crystal & system & functional & remark & transition-state energy (relative to the separated reactants) [eV] & activation barrier (from the adsorbed state) [eV] & reaction energy (from the separated reactants to the adsorbed products) [eV] & reaction energy (from the separated reactants to the separated products) [eV] \\
\hline
amorphous SiO2 with 4.1 OH per nm² & reaction [C2F3O2]* + MoCl5 → Cl* + [C2F3O2]MoCl4 at a full inhibitor layer of CF3COOH (bound by CF3COOH + OH* → C2O2F3* + H2O; 3.4 per nm²), less one molecule per cell,, 1.45 nm² cell & optB88-vdW//r2SCAN+rVV10 & not checked against measurements; one patch of a glass that a learned potential made; the slab has a lower form & 0.98 & 1.86 & -0.33 & 0.21 \\